Calculated properties

* ReOs3Si4 in R3: r2SCAN net magnetic moment μ 0.00 μ_B/atom
* NaBiSe2 in R-3m: r2SCAN net magnetic moment μ 0.00 μ_B/atom
* Sc2Se3 in Fddd, #70: HSE06 net magnetic moment μ 0.00 μ_B/atom
* Ac4GeS3 in I4/mmm, #139: r2SCAN net magnetic moment μ 0.00 μ_B/atom